DFT results

[DFT-r2SCAN] Ta at the Σ9 (221)[1-10] symmetric tilt grain boundary in bcc Mo, substituting for Mo 3.2 Å from the boundary plane, one solute atom per 0.89 nm² (remark: this method missed its lab check): segregation energy ΔE_seg from a bulk Mo substitutional site (negative if bound) = 0.04 eV